Computed values

r2SCAN+rVV10 run on Ho-doped antipolar orthorhombic Pbca Hf0.5Zr0.5O2 with 6.25% Ho on the cation sites and 1.56% charge-compensating O vacancies on the O sites, 0 GPa, Hf15Zr15Ho2O63 quasirandom supercell, single configuration finished: mean q_B(Ho) = 2.19 e, mean q_B(Hf) = 2.73 e, mean q_B(Zr) = 2.69 e, mean q_B(O) = -1.36 e
HSE06 run on wurtzite AlN, substitutional C on the Al site, net spin moment: 0 μB for charge +1, 1 μB for charge 0 (remark: one vibration describes it poorly; from an extrapolated curve; such values missed their lab check) finished: mean number of phonons emitted (Huang–Rhys factor) on relaxing in charge state 0 from the charge +1 geometry = 58
PBEsol on r2SCAN geometries run on NbN in P-6m2, In migration by the interstitial mechanism (remark: not checked against measurements) finished: E_m (3D) = 2.76 eV, formation energy of the highest transition state for In migration, referenced to bulk In = 16.77 eV
DLPNO-CCSD(T)/CBS//B3LYP-D4 plus ωB97M-V/SMD solvation run on solution-phase process SiF3(N(CH3)2) + HF → CH3(NHCH3) + SiF4 (solvent: water), in pure water, 1 M undissociated molecules, continuum solvation only (remark: checked against only a few measurements; the continuum hydrates HF too weakly) finished: ΔG_rxn at 25 °C = -63.5 kJ/mol